Simulation summary

TiCrCN (space group R3m) | MACE-MPA-0 (machine-learned potential) (remark: not the ground state) | volume: 8.8 Å³/atom
L12 PtAu3, (111) surface plane, t_film = 4.7 Å | PBEsol | work function: 5.62 eV
PbSiGe2 (space group Pmn21) | PET-OMAD-S (machine-learned potential) | shear modulus (Hill average): 26.78 GPa | Young's modulus (Hill average): 68.96 GPa
strontium gold silicide SrAuSi3 (space group I4mm), with +0.75% equibiaxial strain parallel to (001) in the ordered crystal's frame | optB86b-vdW | density of states within about 0.4 eV of the Fermi level: 0.259 states/eV per atom